migration of arsenic in the plane of the coincidence interface between Rh(111) and the Ti-terminated (111) face of TiN, matched at 16:13 surface cells, rotated by 13.9°, TiN strained by -0.4% and -0.4% by PBEsol (remark: the same calculation in r2SCAN missed its lab check; an idealized interface) -> ΔE for moving the solute from its most stable bulk Rh site to the segregation site (negative = downhill) -0.20 eV
Sn at the Σ5 CSL twist boundary on the (001) plane of fcc Rh, 1.38 solute atoms per nm² by r²SCAN (remark: this method missed its lab check) -> segregation energy at the most favorable segregation site, referenced to the lowest-energy bulk Rh site (negative means segregation is favorable) -0.54 eV